Calculated properties

When Ba4GeO8Si [Pm, No. 6] is calculated with LAK (remark: doubtful: it includes the strain energy of another functional's geometry), the formation energy per atom is -2.96 eV/atom.
We ran optB88-vdW on a sheet of HfPt4S4Se6 [Cm] (2 layers) and found that its electron effective mass is 0.58 m₀.
We ran DFT (r2SCAN) on Sc8C4S2TeSe [Imm2] and found that its formation energy per atom is -1.41 eV/atom.
We ran vdW-DF2 on PdV2 [P4/nmm, No. 129] and found that its DOS within ~0.4 eV of E_F is 0.951 states/eV per atom.
When Ga-site Si (site 2 of 2) in Ga2In3N8Sc3 [P2/m, No. 10] (1 in 4) is calculated with hybrid DFT (HSE06) (remark: doubtful), the ΔE_sub is 0.65 eV.
When an AlOZr6(11-20) slab [R-3, No. 148] (8.4 Å film) is calculated with DFT (r2SCAN), the work function Φ is 3.59 eV.
When an As4CdGeIn2(100) slab [I-42m, No. 121] (12.0 Å film) is calculated with DFT (PBEsol), the surface energy σ is 0.92 J/m2.
When an ordered Mg0.5Hg0.5S(100) slab [Pna21, No. 33] (3.5 Å film) is calculated with TASK, the VBM depth below vacuum is 5.98 eV.
When an Ag5BiTe6(010) slab [C2/m, No. 12] (12.4 Å film) is calculated with DFT (PBEsol), the surface energy σ is 0.50 J/m2.
We ran DFT (r2SCAN) on a neutral Al vacancy (4-fold site) in theta-aluminum oxide (30-atom cell) and found that its theoretical largest E_g near the Fermi energy is 4.367 eV and its theoretical E_LUMO − E_HOMO is 0.565 eV. Experimentally, undoped Al2O3 (θ, C2/m) has a band gap of 7.4 eV.
When Sc-site Bi in BCoNSc [P4/nmm, No. 129] (1 in 8) is calculated with r2SCAN+SOC, the DOS within ~0.4 eV of E_F is 0.319 states/eV per atom.
We ran DFT-LDA on an ordered Zr0.5Ti0.5O2(110) slab [I41md, No. 109] (9.4 Å film) (remark: doubtful: it includes the strain energy of another functional's geometry) and found that its surface energy σ is 1.19 J/m2.